Pt3IrLa2Si4 (P-4m2, #115), neutral C_{i}, calculated in a cell of 40 atoms
functional: PBEsol
density of states within about 0.4 eV of the Fermi energy: 0.451 states/eV per atom

La6In2Al (P-62m), (10-10) surface, 7.3 Å film
functional: r2SCAN+SOC
work function φ: 2.98 eV

Zr4YN4 (I4/m, #87), (001) facet, thickness t = 4.5 Å
functional: mBEEF
remark: doubtful: it includes the strain energy of another functional's geometry
surface formation energy: 1.32 J m-2

Al2InNiIr2Ti3 (Amm2, #38)
functional: SevenNet-l3i5 (machine-learned potential)
heat of formation: -0.72 eV/atom

Ag2HgGeSSe3 (Cm)
functional: r2SCAN+SOC
remark: doubtful: it includes the strain energy of another functional's geometry
heat of formation: -0.26 eV/atom

NbCu3S3Se (R3m, #160), Co_{Cu}, site fraction 1/12
functional: PBEsol
theoretical energy gap between occupied and unoccupied states: 0.392 eV

NaBaTa2O6 (Cmmm), neutral Na-on-Ta antisite, 30-atom cell
functional: HSE06
density of states within about 0.4 eV of the Fermi energy: 0.453 states/eV per atom

Al2AgTe4 (P-42m, #111), neutral Te_{i}, 28-atom supercell, elemental reference states
functional: optB88-vdW
remark: doubtful: it includes the strain energy of another functional's geometry
ΔE_f: 0.93 eV

IrRb2O2F4 (C2/m, #12), N_{O}, site fraction 1/8
functional: SevenNet-l3i5 (machine-learned potential)
substitution energy E_sub: 3.31 eV

Zn3AgAu4Sr2 (P-4m2, #115)
functional: r²SCAN
density of states within about 0.4 eV of the Fermi energy: 0.364 states/eV per atom

SnAg2CaS4 (I-42m, #121), (100) facet, thickness t = 9.2 Å
functional: HSE06
theoretical smallest direct gap: 2.513 eV

ScFe5Ga7 (Imm2), neutral H interstitial, 26-atom cell, from the pure elements
functional: MACE-MPA-0 (machine-learned potential)
ΔE_f: 0.14 eV

BaIrNiSi2 (I-4m2), (100) surface, 8.0 Å film
functional: LDA
remark: doubtful: it includes the strain energy of another functional's geometry
surface formation energy: 1.21 J m-2

BaIr2 (P4332)
functional: TASK
density of states within about 0.4 eV of the Fermi energy: 0.561 states/eV per atom

Ti2MnTe6, neutral Ti vacancy in a sheet, 27-atom cell
functional: HLE17
work function φ: 6.00 eV

hexagonal delafossite CuScO2, Cr_{Sc}, x_Cr = 25%
functional: SCAN
M_tot per cell: 3 μB
largest atomic spin magnetic moment: 2.911 μB